Computed values

MoSSe bilayer sliding from AbA BcB to AbA CaC stacking, lower layer S-Mo-Se and upper layer Se-Mo-S from the bottom, with +2% biaxial strain applied, stacking notation starts at the bottom, capitals mark anions | r2SCAN+rVV10 (remark: not checked against measurements) | activation energy per unit area for layer sliding 1.551 meV Å⁻² | maximum shear stress along the interlayer sliding path 412 MPa | 2D elastic stiffness constant C11 of the monolayer 114.5 N/m | 2D elastic stiffness constant C12 of the monolayer 28.1 N/m